Calculated properties

We ran r2SCAN meta-GGA on ZrNbSi (zirconium niobium silicide) (space group I4/mmm) and found that its 4d-projected local density of states at the Fermi level per eV per zirconium atom is 0.49, its 4d-projected local density of states at the Fermi level per eV per niobium atom is 0.60 and its 3p-projected local density of states at the Fermi level per eV per silicon atom is 0.13. We ran r2SCAN meta-GGA on Cu3TiTe2S2 (space group Cmm2) and found that its 3d-projected local density of states at the Fermi level per eV per copper atom is 0.41, its 3d-projected local density of states at the Fermi level per eV per titanium atom is 0.36, its 5s-projected local density of states at the Fermi level per eV per tellurium atom is 0.004, its 5p-projected local density of states at the Fermi level per eV per tellurium atom is 0.76 and its 3p-projected local density of states at the Fermi level per eV per sulfur atom is 0.34. When HfFe4Si2 (space group Pnnm) is calculated with r2SCAN meta-GGA, the 5d-projected local density of states at the Fermi level per eV per hafnium atom is 0.47, the 3d-projected local density of states at the Fermi level per eV per iron atom is 0.51 and the 3p-projected local density of states at the Fermi level per eV per silicon atom is 0.11. We ran r2SCAN meta-GGA on CaPt4Ga2 (space group P42/mnm) and found that its 3d-projected local density of states at the Fermi level per eV per calcium atom is 0.22, its 5d-projected local density of states at the Fermi level per eV per platinum atom is 0.33, its 4s-projected local density of states at the Fermi level per eV per gallium atom is 0.11 and its 4p-projected local density of states at the Fermi level per eV per gallium atom is 0.26. When CrPd4Pt (space group Pmmm) is calculated with r2SCAN meta-GGA, the 3d-projected local density of states at the Fermi level per eV per chromium atom is 1.46, the 4d-projected local density of states at the Fermi level per eV per palladium atom is 1.19 and the 5d-projected local density of states at the Fermi level per eV per platinum atom is 1.99. We ran r2SCAN meta-GGA on the Hf-Fe-Au compound Hf₃Fe₂Au (space group P4/mmm) and found that its 5d-projected local density of states at the Fermi level per eV per hafnium atom is 0.51, its 3d-projected local density of states at the Fermi level per eV per iron atom is 0.46 and its 5d-projected local density of states at the Fermi level per eV per gold atom is 0.13. When LaMg11Zn (space group C2/m) is calculated with r2SCAN meta-GGA, the 5d-projected local density of states at the Fermi level per eV per lanthanum atom is 1.07, the 4f-projected local density of states at the Fermi level per eV per lanthanum atom is 0.088 and the 3d-projected local density of states at the Fermi level per eV per zinc atom is 0.003. When La3Fe2Cu2Si4 (space group Immm) is calculated with r2SCAN meta-GGA, the 5d-projected local density of states at the Fermi level per eV per lanthanum atom is 0.83, the 4f-projected local density of states at the Fermi level per eV per lanthanum atom is 0.057, the 3d-projected local density of states at the Fermi level per eV per iron atom is 0.67, the 3d-projected local density of states at the Fermi level per eV per copper atom is 0.091 and the 3p-projected local density of states at the Fermi level per eV per silicon atom is 0.16. We ran r2SCAN meta-GGA on SmRu₃B₂ (samarium ruthenium boride) (space group P6/mmm) and found that its 5d-projected local density of states at the Fermi level per eV per samarium atom is 0.17, its 4d-projected local density of states at the Fermi level per eV per ruthenium atom is 1.00 and its 2p-projected local density of states at the Fermi level per eV per boron atom is 0.13. We ran r2SCAN meta-GGA on the Ba-Sr-Ca-Au compound BaSrCa₂Au₄ (space group R3̄m) and found that its 5d-projected local density of states at the Fermi level per eV per barium atom is 0.92, its 4d-projected local density of states at the Fermi level per eV per strontium atom is 0.69, its 3d-projected local density of states at the Fermi level per eV per calcium atom is 0.53 and its 5d-projected local density of states at the Fermi level per eV per gold atom is 0.034. When Eu₂Co(SO₄)₂(TeO₃)₂ (space group P1̄) is calculated with r2SCAN+U, the 5d-projected local density of states at the Fermi level per eV per europium atom is 0.017, the 4f-projected local density of states at the Fermi level per eV per europium atom is 2.67, the 3d-projected local density of states at the Fermi level per eV per cobalt atom is 0.41, the 5s-projected local density of states at the Fermi level per eV per tellurium atom is 0.003, the 5p-projected local density of states at the Fermi level per eV per tellurium atom is 0.021 and the 3p-projected local density of states at the Fermi level per eV per sulfur atom is 0.002. When Ti4WRu5 (space group P4/mmm) is calculated with r2SCAN meta-GGA, the 3d-projected local density of states at the Fermi level per eV per titanium atom is 0.31, the 5d-projected local density of states at the Fermi level per eV per tungsten atom is 1.08 and the 4d-projected local density of states at the Fermi level per eV per ruthenium atom is 0.28.